First-principles data

* beta-Si3N4 (P63/m), Hf on Si's site next to P on Si's site, charge 0, spin 1/2, about C1 symmetry, nucleus: Si with 4 N at 1.73 to 1.74 Å, 4.61 Å from the atom with the most spin: DD-PBE0 on HSE06 geometries (remark: this charge is never the stable one; the isotropic part lacks core polarization) isotropic ²⁹Si hyperfine parameter A_iso -62.3 MHz, anisotropic HF interaction constant b for ²⁹Si (defined by A∥ = a + 2b) -3.92 MHz
* H-covered InN(000-1) surface, reaction H* + H* → H2(g) (recombinative desorption) at two neighbouring top atoms (N-H and N-H), θ(H) = 3/4, in-plane cell area 1.30 nm²: HSE06-D3(BJ)//r2SCAN+rVV10 (remark: r2SCAN+rVV10 missed its lab check on barriers; a spin crossing wasn't calculated) Ea 5.15 eV
* Si0.75Ge0.25(110)/SiO2 heterostructure with the Si0.75Ge0.25 epitaxially strained to Si, Si atom (bonded to 1 O at 1.87 Å and 3 Si at 2.34 to 2.38 Å; 2.5 Å from the defect's centre; 0.8 Å into the Si0.75Ge0.25 from the interface) at interstitial H (charge +1; 1.2 Å into the amorphous SiO2 from the interface) in a stack: PBEsol ΔSCF on HSE06 geometries (remark: atoms' shifts narrowly missed their lab check; one small model of the interface; the frozen core made Si's shifts 12% too large in test molecules) Si 2p core-level shift relative to the same atom in the defect-free structure 0.62 eV, ΔEB^initial(Si 2p) vs. the same atom without the defect 0.89 eV, ΔEB^final(Si 2p), screening term only, vs. the same atom without the defect -0.27 eV
* TaSi2 (P6222), V migration by the vacancy mechanism, on Ta's site, paired with a vacancy of Ta, rich limits set by the pure elements or spontaneous vacancies, ignoring other compounds: optB86b-vdW on r2SCAN geometries (remark: the same calculation in r2SCAN missed its lab check; an upper bound; diffusion in real samples may be far faster) Ea for diffusion, equilibrium cv, Ta-rich 8.42 eV, Ea for diffusion, equilibrium cv, Si-rich 7.06 eV
* Si-C oxidation in SiF3-CH2SiH3 (SiC or SiCO cluster model) by H2O2 with F⁻, aqueous, stepwise oxidation mechanism, with 3 additional explicit waters, etchant as a preformed complex at 1 M: LC-ωPBE-D3(BJ)/SMD//B3LYP-D4 (remark: this method missed its lab check) ΔGRC relative to isolated reactants (T = 25 °C) 28.8 kJ mol⁻¹, free-energy difference at 25 °C (first intermediate, an adduct, minus separated reactants) -16.0 kJ mol⁻¹, relative free energy at 25 °C of the adduct formed as the second intermediate, with the sum of the isolated reactants set to zero 53.6 kJ mol⁻¹, Gibbs energy of the third transition state relative to the separated reactants (C-O forms, Si-C breaks and O-O breaks, 25 °C) 123.0 kJ/mol, ΔG of the product complex vs. separated reactants (25 °C) -319.6 kJ mol⁻¹
* In-Ga-O in the amorphous phase (In:Ga at. ratio 1:5), Ga atom (bonded to 4 O; 3.95 Å from the defect) at an O vacancy (charge +2; the missing O was bonded to 1 In and 2 Ga; nearest metals Ga at 1.7 Å, Ga at 2.3 Å, In at 2.5 Å, Ga at 3.0 Å and Ga at 3.2 Å): HSE06 on r2SCAN geometries (remark: such values missed their lab check; a learned potential made the glass) ⁷¹Ga quadrupole coupling constant (C_Q) 9.5 MHz
* In-Zn-O in the amorphous phase (In:Zn at. ratio 5:1), Zn atom (bonded to 4 O; 3.68 Å from the defect) at interstitial H (charge -1; as a hydroxyl; nearest metals Zn at 2.5 Å, Zn at 2.7 Å, In at 2.8 Å, In at 2.8 Å and In at 2.9 Å): LAK on r2SCAN geometries (remark: such values missed their lab check; a learned potential made the glass; it may ionize in a larger cell; metals trap two of the electrons, and in HSE06 such forms are almost never as stable as charge +1) ⁶⁷Zn quadrupole coupling constant (C_Q) 21.4 MHz
* pristine (0001) facet of Ru, ordered monolayer of the phosphonic acid C6H2F5O3P (R-PO(OH)2 → RPO3H* + ½ H2, R = pentafluorophenyl), molecular coverage 3.97 nm⁻², 2 per periodic cell: optB88-vdW on rev-vdW-DF2 geometries (remark: not checked against measurements) reaction energy per molecule relative to the uncoated surface and gas-phase molecules (negative = favorable) -2.84 eV
* CH2CHCCH on Rh(100): rev-vdW-DF2 nearest-neighbour C_ads–Rh_surf distance 2.01 angstrom, longest carbon-hydrogen bond length in the adsorbate 1.12 angstrom, largest C-C bond length inside the adsorbate 1.47 angstrom
* Si(100)-(2×1) slab fully F-capped at the dimers, one F per dimer atom, etch step (*Si)2(*SiF)GeF + F(g) → (*Si)(*SiF)GeF2 + *Si• (F• breaking the Ge-Si back bond, from the Ge side; Ge in place of the reacting Si atom), cell area 1.18 nm²: r2SCAN+rVV10 (remark: its electronic state is in doubt) zero-point correction to ΔEr, infinitely separated reactants to product 0.04 eV
* zincblende GaAs (F-43m, cubic), Ga_{As}-Te_{As}, most stable configuration of each charge state: hybrid DFT (HSE06) change in defect formation energy at -1.5% volumetric strain under hydrostatic deformation, charge state 0 120 meV, change in defect formation energy at +1.5% volumetric strain under hydrostatic deformation, charge state 0 -120 meV, change in defect formation energy at -2% biaxial strain in the (001) plane, most favorable orientation, charge state 0 114 meV, change in defect formation energy at +2% biaxial strain in the (001) plane, most favorable orientation, charge state 0 -236 meV, change in defect formation energy at -1% strain under uniaxial stress along [110] for charge state 0, most favorable orientation 0 meV, change in defect formation energy at +1% strain under uniaxial stress along [110] for charge state 0, most favorable orientation -64 meV
* OH-terminated bixbyite In2O3(111) with a bridging OH density of 3.4 nm⁻², surface In atom (bonded to 5 O; 1.5 Å below the adsorbate-free surface's top heavy atom) beside the adsorbed product of the step O-ZnEt* + H2O → O-Zn(OH)* + C2H6 (earlier: ZnEt2 binds at O-H and loses Et as C2H6), 0.56 nm⁻² coverage: r2SCAN ΔSCF on r2SCAN+rVV10 geometries (remark: its lab check passed, but had no case like this; the product may have lower forms) In 3d5/2 binding energy shift relative to the substrate peak 0.52 eV, initial-state In 3d5/2 chemical shift referenced to the substrate signal 0.49 eV, screening component of the substrate-referenced indium 3d5/2 binding-energy shift 0.03 eV